r²SCAN predicts that Ba<sub>2</sub>Ga<sub>4</sub>AlGe<sub>3</sub> (space group #115) has a ħω_p (intraband, unscreened) of 4.68 eV, a minimum Drude plasma frequency over polarization directions of 1.43 eV, a lowest plasmon frequency of 12.39 eV, a solar absorptance at zero transmittance of 38 %, a luminous transmittance T<sub>lum</sub> for a 10 nm thin film of 16 % and a spectral extent of optical hyperbolicity of 0.02 eV.